Computed values

gas-phase dissociation SH(NEtMe)⁺ → S(NEtMe) + H⁺ | ωB97M-V//ωB97X-D3(BJ) (remark: not checked against measurements) | dissociation energy at 0 K: 8.70 eV
amorphous In-Ga mixed oxide with a molar In-to-Ga ratio of 2:1, O atom (bonded to 1 In and 2 Ga; 2.60 Å from the defect) at interstitial H (charge -1; as H on metal; nearest metals In at 1.9 Å, In at 1.9 Å, Ga at 2.5 Å, Ga at 2.6 Å and In at 3.2 Å) | LAK on r2SCAN geometries (remark: such values missed their lab check; a learned potential made the glass; usually not the lowest form at this charge; includes a lasting rearrangement of the glass) | C_Q(¹⁷O): 5.21 MHz
polar Pca2₁ phase of HfO<sub>2</sub> with 3.12 cat.% Sr and compensating vacancies on 1.56% of O sites, stress-free, one Hf<sub>31</sub>SrO<sub>63</sub> SQS, homogeneous ferroelectric reversal along the tetragonal-mediated path | DFT-LDA (remark: the same calculation in r2SCAN+rVV10 missed its lab check; real films switch at far lower fields) | E<sub>c</sub>,int from the path's maximum slope, forward direction: 15.7 MV/cm | E<sub>c</sub>,int from the path's maximum slope, backward direction: 11.4 MV/cm
gas-phase reaction ZrCpCl3 → ZrCl3 + Cp | CCSD(T)//PBE0-D3(BJ) (remark: not checked against measurements) | ΔH_298K of reaction: 421.2 kJ/mol
amorphous indium gallium zinc oxide with an atomic ratio of In:Ga:Zn = 1:2:1, O atom (of a hydroxyl; neighbours Zn at 2.02 Å (which has 5 O), Zn at 2.19 Å (4 O), In at 2.21 Å (5 O); H at 0.978 Å; 0.98 Å from the defect) at interstitial H (charge +1; as a hydroxyl; nearest metals Zn at 2.3 Å, Ga at 2.5 Å, In at 2.7 Å, Zn at 2.8 Å and Ga at 3.0 Å), convolved with a 1 eV broadening function, energies calibrated on the observed peak of ZnO | r2SCAN with a full core hole (remark: not checked against measurements; a learned potential made the glass; includes a lasting rearrangement of the glass) | X-ray absorption cross-section σ at O K-edge peak 1 of 2: 1.25 Mb | absolute height of the 2nd of 2 peaks in the oxygen K-edge absorption spectrum: 0.47 Mb
pristine W(110), reaction HfCp(NMe2)3 → C11H22HfN3* + H* (by C-H scission; HfCp(NMe2)3 = (cyclopentadienyl)tris(dimethylamido)hafnium) at a full inhibitor layer of 1,2,4-triazole (bound by triazole → C2H3N3*; 2.7 per nm²), 1.48 nm² supercell, gas pressure 10 Pa | transition-state theory on r2SCAN+rVV10 (remark: not checked against measurements; with estimated vibrations) | Arrhenius activation energy at 250 °C, relative to the adsorbed state: 0.62 eV | log10 of the pre-exponential factor for the reaction from the adsorbed state in s⁻¹ at 250 °C: 8.2 | log k (base 10, k in s⁻¹) for the surface reaction from the adsorbed state at 250 °C: 2.2 | log10 of the reactive sticking probability at 250 °C: -6.3
ZrO<sub>2</sub> in the polar orthorhombic (Pca2₁) phase with anion-site N (3.12%) and compensating vacancies on 1.56% of the O sites, relaxed lattice, Zr<sub>32</sub>O<sub>61</sub>N<sub>2</sub> simulation cell | GGA-PBEsol (remark: not checked against measurements) | mean electronic dielectric constant: 5.61
monoclinic ScAl<sub>7</sub>N<sub>8</sub> (scandium aluminum nitride) (Cm, #8), rhenium substitutional on scandium (ReSc), alloy with an ordered atomic arrangement | r²SCAN (remark: the spin is unsure) | N<sub>unpaired</sub> (q = +4): 0.0 | N<sub>unpaired</sub> (q = +3): 1 | N<sub>unpaired</sub> (q = +2): 2 | N<sub>unpaired</sub> (q = +1): 1 | N<sub>unpaired</sub> (q = 0): 0.0 | N<sub>unpaired</sub> (q = -2): 0.0
Ti at the coincidence interface of Mo(110) with Ti-terminated TiN(111), one solute atom per 0.98 nm², matched at 14:13 surface cells, rotated by 0.8°, TiN strained by 0.2% and -2.7% | RPBE (remark: the same calculation in r2SCAN missed its lab check; an idealized interface, with no sites tried inside the TiN) | free-surface minus interface segregation energy per solute atom (Rice-Wang, negative = embrittling), with the solute on the TiN fracture surface: 1.33 eV
a-InGaZnO<sub>4</sub> model prepared by cooling at 270 K/ps, O atom (bonded to 2 In and 2 Ga; to 2 In, 1 Ga and 1 Zn without the defect; 3.61 Å from the defect) at interstitial H (charge -1; as H on metal; nearest metals Zn at 1.7 Å, In at 1.8 Å, Zn at 2.9 Å, Ga at 3.2 Å and In at 3.4 Å) | r²SCAN (remark: not checked against measurements; a learned potential made the glass; usually not the lowest form at this charge; includes a lasting rearrangement of the glass; without the cell's charged background, about 0.2 eV higher per unit of positive charge; with the core hole its sign may differ) | O 1s binding energy shift in the initial-state approximation, relative to the O mean in the pristine film: -0.17 eV | ΔE<sub>B</sub>(O 1s, initial state) with respect to the same site in the defect-free cell: -0.52 eV
AlN (aluminum nitride), zinc-hydrogen pair (Zn<sub>Al</sub>–H<sub>i</sub>), charge 0, C3v symmetry, atom: the defect's H, with 1 N and 1 Zn as neighbours | r²SCAN | angle at the hydrogen atom between its bonds to N and Zn: 180 degrees
oxygen vacancy in amorphous indium–gallium–zinc oxide (In:Ga:Zn atomic ratio 10:1:1), 177-atom supercell, sample 5 | r²SCAN (remark: a learned potential made the glass; not checked against measurements) | mean ΔE over all O sites (local relaxation only, reference: most stable form found), charge +2: 1.41 eV | energy standard deviation over every O site, q = +2, local relaxation only: 0.58 eV
monoclinic (P21/c) ZrO2 with Ce on 3.12% of the cation sites, stress-free, one quasi-random Zr31CeO64 cell | r2SCAN+rVV10 | beta angle of the monoclinic unit cell: 99.0 degrees | volume per cation: 35.26 Å³
gaseous Hf(OMe)4(OH2), name: aquatetramethoxohafnium | binary-encounter-Bethe (BEB) theory on Hartree-Fock orbitals with an ωB97M-V threshold (remark: not checked against measurements; Hartree-Fock's electronic state may differ from DFT's) | total electron-impact ionization cross section at 70 eV: 23.1 Å² | total electron-impact ionization cross section at 100 eV: 23.2 Å² | total electron-impact ionization cross section at 200 eV: 19.4 Å² | total electron-impact ionization cross section at 500 eV: 11.8 Å² | total electron-impact ionization cross section at 1000 eV: 7.28 Å²
Si(100) 2×1 with both atoms of every dimer bearing one H, etch step (*Ge)(*Si)(*SiH)SiF + HF(g) + H2O(g) → (*Si)(*SiH)SiF2 + *GeH + H2O(g) (HF breaking the Si-Ge back bond, with H2O as the proton's relay; Ge in place of one of the site's Si neighbours), A = 1.18 nm² per surface cell | HSE06-D3(BJ)//r2SCAN+rVV10 (remark: not checked against measurements) | co-adsorption energy of both molecules before reaction (negative if bound): -0.79 eV | energy of reaction between the separated reactants and the separated products: -0.50 eV | ΔE<sub>rxn</sub> (separated reactants → adsorbed products, before desorption): -0.81 eV | desorption energy (E<sub>des</sub>) of the gas-phase product: 0.31 eV
the aqueous cleavage of the Si-N bond of SiF3-NHSiH3 (a cluster model of silicon nitride) by water (helped by NH4⁺), 3 further explicit waters, etchant at 1 mol/L, associative path | r2SCAN-D4/SMD//B3LYP-D4 (remark: this method missed its lab check; ωB97M-V's Si-N barriers are far below those from measured etch rates) | Gibbs free energy of activation ΔG‡ at 25 °C for the greatest climb from the reactants or any previously reached minimum: 29.8 kJ/mol | common logarithm of the transition-state theory (TST) rate per bond per second in 1 molar etchant at 25 °C: 7.6
monoclinic HfO2(010) between Mo(110) electrodes, O atom (bonded to 2 Mo at 2.15 to 2.27 Å and 2 Hf at 2.17 to 2.21 Å; 1.6 Å into the monoclinic HfO2(010) from the electrode's outer plane) in a stack | PBEsol ΔSCF on r2SCAN geometries (remark: atoms' shifts narrowly missed their lab check; one small model of the interface; the shift's zero is unsure by a few tenths of an eV) | ΔE<sub>B</sub>(O 1s) relative to the m-HfO<sub>2</sub>(010) average taken 3–5.5 Å from the metal electrode: -0.18 eV | initial-state (IS) core-level shift ΔE<sub>IS</sub> of O 1s, with the mean binding energy 3 to 5.5 Å away from the metal in monoclinic HfO<sub>2</sub>(010) taken as zero: 0.57 eV | core-hole screening contribution to the O 1s binding-energy shift, referenced to the mean line in monoclinic HfO<sub>2</sub>(010) between 3 and 5.5 Å from the metal: -0.75 eV
Cu2O(100) with 5.6 bridging OH per nm² (a model of copper's native oxide), reaction Mo(cht)(CO)3 → C10H7MoO3* + H* (by C-H scission; Mo(cht)(CO)3 = tricarbonyl(cycloheptatriene)molybdenum), 1.43 nm² cell | r2SCAN+rVV10 | H–O separation at the saddle point for the bond that forms: 1.33 angstrom | C–Cu separation at the saddle point for the bond that forms: 1.97 angstrom | d<sub>TS</sub>(C–H) of the bond cleaved in the reaction: 1.34 angstrom | lower bound on the imaginary frequency of the transition state: 945 cm^-1
Cr on W's site beside O on Se's site in free-standing monolayer 2H-WSe2 | rev-vdW-DF2 | favoured charge state q for E<sub>F</sub> in the middle of the gap: 0.00 e
a shorted capacitor of polar (Pca21) ZrO2 (111) between N-ended WN(0001) electrodes, 6 cation planes thick, NiAs-type WN strained to fit the film, abrupt single-domain model, polarization counted from cubic fluorite, at the interface that the polarization points away from | r2SCAN+rVV10 (remark: not checked against measurements; an electrode reconstructed) | density of atomic contacts across the interface between film-side Zr and electrode-side W: 4.4 per nm² | shortest Zr(film)–W(electrode) distance: 3.75 angstrom | average length of interfacial contacts between Zr atoms of the film and W atoms of the electrode: 3.84 angstrom
isolated neutral Ar–Sb diatomic system, most stable electronic state found, plus sign indicates excess positive charge on the Sb side | scalar-relativistic r2SCAN | dipole moment function μ(R) at R = 0.25 Å: 3.02 D | dipole moment function μ(R) at R = 0.3 Å: 4.11 D | dipole moment function μ(R) at R = 0.35 Å: 3.72 D | dipole moment function μ(R) at R = 0.4 Å: 4.22 D | dipole moment function μ(R) at R = 0.45 Å: -3.19 D | dipole moment function μ(R) at R = 0.5 Å: -3.58 D
reaction Mo((CH3)3CN)2(N(CH3)2)2* → Mo((CH3)3CN)(N(CH3)2)2* + (CH3)3CN* on Si-terminated hexagonal MoSi2(10-11) | r2SCAN+rVV10//rev-vdW-DF2 (remark: the same calculation in rev-vdW-DF2 missed its lab check; the saddle has no imaginary mode on a rigid slab) | forward activation barrier from the adsorbed reactant: 0.44 eV | apparent activation barrier, referenced to the gas-phase reactant: -2.37 eV
gas-phase HNCO fragmenting into HNC and atomic oxygen, parent molecule: isocyanic acid | r2SCAN-D4//ωB97X-D3(BJ) (remark: not checked against measurements) | BDE at 0 K: 6.14 eV
the aqueous half-reaction [Cu(H2NSO3)(H2O)5]⁺ + e⁻ ⇌ [Cu(H2NSO3)(H2O)3] + 2 H2O, ligand, in any protonation state: sulfamate | ωB97M-V/C-PCM//B3LYP-D4 with no outer waters and a literature proton hydration energy (remark: the same calculation in ωB97M-V/SMD missed its lab check) | E° vs SHE: 0.82 V